{"formula": "amorphous TiO₂ surface with an OH density of 4.1 nm⁻²", "case": "(benzene)(1,3-cyclohexadiene)ruthenium adsorbed, 1.46 nm² cell", "xc": "rev-vdW-DF2//r2SCAN+rVV10", "remark": "not checked against measurements; one patch of a glass that a learned potential made", "molecular adsorption energy (negative if bound) [eV]": -0.97}
{"formula": "interstitial B at the (101) twin boundary in MnP-type NiSi", "case": "0.99 solute atoms per nm²", "xc": "GGA-PBEsol", "remark": "not checked against measurements; a lower structure may exist", "segregation energy from the same sort of site in bulk NiSi (negative if bound) (most stable site) [eV]": -2.14}
{"formula": "rutile SnO2", "sg": "P42/mnm", "case": "Al on Sn's site next to Nb on Sn's site, charge 0, atom: Nb with 6 O at 1.93 to 2.08 Å, part of the defect", "xc": "PBEsol ΔSCF on r2SCAN geometries", "remark": "such values missed their lab check, which had only other elements; less sure, as charge may have moved towards the hole", "core-level Nb 3d binding-energy shift (relative to Nb on Sn's site at charge +1) [eV]": -0.42}
{"formula": "polar orthorhombic (Pca21) HfO2 with V on 6.25% of the cation sites and N on 3.12% of the anion sites", "case": "stress-free, one quasi-random Hf30V2O62N2 cell, single domain, axis 1 the long one and 3 along the polarization as counted from fluorite", "xc": "r2SCAN+rVV10", "remark": "not checked against measurements", "piezoelectric constant e33 [C/m²]": -1.71, "piezoelectric constant e31 [C/m²]": -2.75, "piezoelectric constant e32 [C/m²]": -2.00, "piezoelectric constant e15 [C/m²]": -0.51, "piezoelectric constant e24 [C/m²]": 0.56}
{"formula": "gaseous HfCl2(OEt)", "case": "name: dichloro(ethoxo)hafnium", "xc": "binary-encounter-Bethe (BEB) theory on Hartree-Fock orbitals with an ωB97M-V threshold", "remark": "not checked against measurements; Hartree-Fock's electronic state may differ from DFT's", "total electron-impact ionization cross section at 50 eV [Å²]": 15.7, "total electron-impact ionization cross section at 70 eV [Å²]": 16.7, "total electron-impact ionization cross section at 100 eV [Å²]": 16.3, "total electron-impact ionization cross section at 200 eV [Å²]": 12.9, "total electron-impact ionization cross section at 500 eV [Å²]": 7.61, "total electron-impact ionization cross section at 1000 eV [Å²]": 4.61}
{"formula": "layer of P(ads) on Si-terminated hex-MoSi₂(101̄1)", "case": "1.07 nm² cell", "xc": "optB88-vdW//rev-vdW-DF2", "remark": "not checked against measurements; the surface itself rearranges", "mean formation energy per adsorbate (7.5 per nm², against PH3(g) and H2(g)) [eV]": -0.77, "mean formation energy per adsorbate (9.4 per nm², against PH3(g) and H2(g)) [eV]": -0.65, "mean formation energy per adsorbate (11.2 per nm², against PH3(g) and H2(g)) [eV]": -0.56, "mean formation energy per adsorbate (13.1 per nm², against PH3(g) and H2(g)) [eV]": -0.47, "mean formation energy per adsorbate (15.0 per nm², against PH3(g) and H2(g)) [eV]": -0.35}
{"formula": "added Ge atom in a-SiN:H (H content 20 at.%)", "case": "charge 0, mean over cells' lowest sites", "xc": "r2SCAN+rVV10 on r2SCAN geometries", "remark": "not checked against measurements; the glass is a bond-switching model; the guest binds to a flaw of the glass in some cells", "solution energy (against bulk Ge) [eV]": 1.24, "solution energy (against a free Ge atom) [eV]": -2.82}
{"formula": "ZrCl₄ over W(110) half covered by a (2×1) O adlayer in threefold hollows", "case": "coverage 0.88 per nm², intact", "xc": "r2SCAN+rVV10", "remark": "at best metastable, as a reacted form is lower in r2SCAN+rVV10", "shortest bond from adsorbate Cl to surface W [Å]": 2.54, "shortest bond from adsorbate Zr to surface O [Å]": 2.11, "largest change in Zr-Cl bond length on adsorption [Å]": 0.401}